Crystal	Space group	System	Theory	Result
Au2Mn2O5	P21/m, #11	-	r2SCAN+U	maximum local moment m_max 2.70 μ_B; Js 0.00 T; min(E_non-FM) − EFM -4 meV per magnetic atom
Cs35Au36	Pmm2	(010) surface	r²SCAN	specific surface energy 0.19 J m-2